DFT results

With DFT-r2SCAN, we obtain for the (0001) surface of MgHfS2 (space group P63/mmc) (remark: may be polar) a surface formation energy of 1.17 J/m².
Calculations on an orthorhombic calcium zirconate(100) slab (space group Pnma, orthorhombic) with DFT-r2SCAN yield a surface formation energy of 1.31 J/m².
With DFT-r2SCAN, we obtain for a wurtzite beryllium selenide(10-10) slab (space group P63mc, hexagonal) a surface formation energy of 0.51 J/m².
Calculations on a Hf15OsO32(101) slab (space group P1, triclinic) with DFT-r2SCAN yield a surface formation energy of 1.47 J/m².